Computed values

| formula | space group | system | theory | remark | result |
|---|---|---|---|---|---|
| α-quartz SiO₂ | - | oxygen self-interstitial adjacent to a substitutional zirconium impurity at the silicon site, charge +2, spin 1, about C1 symmetry, nucleus: O with 2 Si at 1.57 to 1.65 Å, 3.31 Å from the atom with the most spin | r2SCAN on HSE06 geometries | in a test radical the isotropic part was over 25% off the all-electron value | ¹⁷O Fermi contact term -4.03 MHz; ¹⁷O axial hyperfine parameter b with A∥ = a + 2b -1.62 MHz |
| beta-Si₃N₄ | - | hydrogen in an interstitial position adjacent to a substitutional carbon impurity at the silicon site, net spin 1 μB at charge -2 and 0 μB at charge -3, in a metastable form at charge -3 | HISS | it has rearranged away from the named sites; one charge is never the lowest (negative U); such values missed their lab check | Franck–Condon shift d_FC in charge state -2, from the geometry of charge state -3 2.06 eV; Huang-Rhys parameter for charge state -2, from the relaxed geometry of charge state -3 37; effective vibrational quantum ħΩ at charge -2 along the generalized coordinate Q between charge states -2 and -3 53 meV; Franck–Condon shift d_FC in charge state -3, from the geometry of charge state -2 1.99 eV; Huang-Rhys parameter for charge state -3, from the relaxed geometry of charge state -2 24; effective vibrational quantum ħΩ at charge -3 along the generalized coordinate Q between charge states -2 and -3 79 meV |
| MoSi₂ | I4/mmm, #139 | freestanding 0.39 nm thick membrane with (001) surface orientation, made, 3 atomic layers, both faces Si-terminated and cut 1.29 Å above the next Mo layer | RPBE on rescaled r2SCAN geometries | the relaxation wasn't fully converged; functionals differ widely on its moments | maximum atomic magnetic moment 0.13 Bohr magnetons; minimum local magnetic moment (negative if antiparallel to the largest) 0.03 Bohr magnetons; summed site magnetic moments Σm_i per 3-atom cell 0.19 Bohr magnetons |
| non-crystalline InGaZnO₄ | - | O atom (bonded to 1 In, 1 Ga and 1 Zn; 2.51 Å from the defect) at an O vacancy holding one H (charge -1; as H on metal; the missing O was bonded to 2 In, 1 Ga and 1 Zn; nearest metals Zn at 1.6 Å, Ga at 2.2 Å, In at 2.4 Å, Ga at 3.1 Å and In at 3.3 Å) | r²SCAN | not checked against measurements; a learned potential made the glass; metals trap two of the electrons, and in HSE06 such forms are almost never as stable as charge +1; without the cell's charged background, about 0.2 eV higher per unit of positive charge; with the core hole its sign may differ | O 1s XPS binding energy shift (initial-state approximation) referenced to the mean of all O sites in the defect-free film -0.17 eV; initial-state O 1s core-level binding energy shift relative to the same atom in the defect-free structure 0.08 eV |
| 3C-SiC | - | manganese in an interstitial position | HSE06 + a hydrogenic model with r2SCAN's band mass | a lower state may be missing; less sure for a partly filled d or f shell; this method missed its lab check | trap level E_t − E_v (0/+) 2.19 eV; donor ionization energy (0/+) 0.04 eV |
| precursor complex in the gas-phase ligand metathesis of PtF₆ with Si₂H₆ giving PtHF₅ and SiH₃SiH₂F | - | triplet | ωB97X-D3(BJ) | - | silicon–fluorine distance for the bond that the reaction forms 1.73 Å; Mayer bond order of the new Si–F bond made by the reaction 0.67 |
| InP | F4̄3m, #216 | (111) coherent twin boundary, a rotation twin, repeated every 34 Å | TASK on r2SCAN geometries | not checked against measurements | computed band gap of the unfaulted crystal 1.811 eV |
| amorphous In-Ga-Zn-O (In:Ga:Zn = 1:3:2) | - | Ga atom (bonded to 4 O at 1.79 to 1.88 Å), defect-free, quenched sample 3 | r2SCAN with semicore states | such values missed their lab check; a learned potential made the glass; the sign means little, as η is near 1 | ⁷¹Ga NMR quadrupolar coupling parameter C_Q -17.9 MHz |
| elementary step *SiF → *F + *Si on W(110) | - | - | harmonic transition-state theory on rev-vdW-DF2 | this method missed its lab check on barriers | log₁₀ of the forward rate constant k_f (s⁻¹) at 200 °C 2.5; log₁₀ of the forward rate constant k_f (s⁻¹) at 300 °C 4.3; log₁₀ of the forward rate constant k_f (s⁻¹) at 400 °C 5.5; log10 of the reverse rate constant in s⁻¹ at 300 °C, per site at unit coverages 6.9 |
| reaction Ni(PF3)4(g) + Si2Cl6(g) + 3 H2(g) → NiSi2(s) + 4 PF3(g) + 6 HCl(g) | - | - | CCSD(T) with measured sublimation enthalpies and rev-vdW-DF2's formation energy of the solid | - | enthalpy of reaction at 298 K 4.85 eV |
| Si(100)-(2×1) slab, one OH plus one H per dimer, every OH on the same row side | - | etch step (*Si)2(*SiH)Si(OH) + H2O(g) → (*Si)(*SiH)Si(OH)2 + *SiH (H2O breaking the Si-Si back bond), 1.18 nm² cell | r2SCAN+rVV10 | - | bond distance of the new Si–O bond in the final state 1.64 Å; bond distance of the new Si–H bond in the final state 1.49 Å |
| 12-formula-unit anatase TiO₂ cell containing 4 Al_Ti and 2 oxygen vacancies (V_O) | - | lowest arrangement found, stress-free, space group C2/c, the ideal anatase cell's axes a ≤ b, single domain at 0 K and fixed strain | DFT-LDA | the same calculation in r2SCAN+rVV10 missed its lab check | b-axis large-signal dielectric constant κ for a ±1 MV/cm field swing 16.6; electric-field-induced polarisation in the b direction under 1 MV/cm 1.39 μC/cm2; b-axis energy storage density (ESD) at 1 MV/cm 0.69 J/cm³ |
| amorphous In-Zn oxide (In:Zn = 1:5) | - | O atom (bonded to 4 Zn at 1.94 to 2.36 Å), defect-free, quenched sample 1 | LAK on r2SCAN geometries | such values missed their lab check; a learned potential made the glass | ¹⁷O quadrupolar coupling constant C_Q -2.36 MHz |
| N at the coincidence interface of Rh(111) with N-terminated WC-type TaN(0001) | - | one solute atom per 1.00 nm², matched at 16:13 surface cells, rotated by 13.9°, TaN strained by 1.5% and 1.5% | r²SCAN | not checked against measurements; an idealized interface, with no sites tried inside the TaN; the host has moments that may be an artifact; the fracture surfaces are metastable | free-surface segregation energy from an interstitial site in bulk Rh (negative if bound), solute on the TaN fracture surface -0.68 eV |
| gas-phase reaction Si(CH3)3(OC(CH3)(CHC(CH3)(O))) → Si(CH3)3(OC(CH3)(CHCO)) + CH3 | - | - | ωB97M-V//PBE0-D3(BJ) | - | Δ_rH(298 K) 353.8 kJ/mol |
| reaction hfac* + O* → CF3C(O)CC(CF3)O* + OH* on Ru(0001) | - | hfac: hexafluoroacetylacetonate | harmonic transition-state theory on r2SCAN+rVV10//rev-vdW-DF2 | the same calculation in rev-vdW-DF2 missed its lab check on barriers; a much lower path may exist | log10(k_f/s⁻¹) at 200 °C, per site at unit coverages -7.5; log10(k_f/s⁻¹) at 300 °C, per site at unit coverages -3.7; log10(k_f/s⁻¹) at 400 °C, per site at unit coverages -1.1; log10 of the reverse rate constant in s⁻¹ at 300 °C, per site at unit coverages 2.6 |